r2SCAN gives intermetallic TiMn2Ir3 [#65] a ρλ along the worst axis of 30.3 ×10⁻¹⁶ Ω m² and a current spin polarization of 50 %. r2SCAN gives LaMgGa [P-62m] a ρλ along the worst axis of 182 ×10⁻¹⁶ Ω m². r2SCAN predicts that yttrium aluminum silicide (Y2AlSi) [#26] has a ρλ along the worst axis of 179 ×10⁻¹⁶ Ω m². r2SCAN gives PrCuSn [P63/mmc] a ρλ along the worst axis of 73.4 ×10⁻¹⁶ Ω m². r2SCAN gives Gd3Pt5 [P-62m] a ρλ along the worst axis of 33.4 ×10⁻¹⁶ Ω m². r2SCAN predicts that Sr2MgAg3 [Cm] has a ρλ along the worst axis of 21.5 ×10⁻¹⁶ Ω m². r2SCAN gives Ti2MnAu [P4/mmm] a ρλ along the worst axis of 31.9 ×10⁻¹⁶ Ω m². r2SCAN gives La2Sc3Rh2 [C2/m] a ρλ along the worst axis of 22.1 ×10⁻¹⁶ Ω m² and a current spin polarization of 21 %. r2SCAN gives intermetallic Sc2Fe3Ru [#166] a ρλ along the worst axis of 20.0 ×10⁻¹⁶ Ω m² and a current spin polarization of 36 %. r2SCAN predicts that intermetallic Ce2Pt2In [#127] has a ρλ along the worst axis of 25.2 ×10⁻¹⁶ Ω m². r2SCAN gives barium titanium ruthenium phosphide (BaTiRuP2) [#119] a ρλ along the worst axis of 66.8 ×10⁻¹⁶ Ω m². r2SCAN predicts that Y6InAl2 [Immm] has a ρλ along the worst axis of 61.2 ×10⁻¹⁶ Ω m². r2SCAN gives Ce4CNH2 [P2/m] a ρλ along the worst axis of 86.3 ×10⁻¹⁶ Ω m². r2SCAN gives intermetallic La3In4 [#63] a ρλ along the worst axis of 67.9 ×10⁻¹⁶ Ω m². r2SCAN gives palladium platinum boride (Pd3Pt3B2) [#63] a ρλ along the worst axis of 15.4 ×10⁻¹⁶ Ω m². r2SCAN gives lanthanum magnesium zinc germanide (La2MgZn4Ge3) [#115] a ρλ along the worst axis of 36.7 ×10⁻¹⁶ Ω m².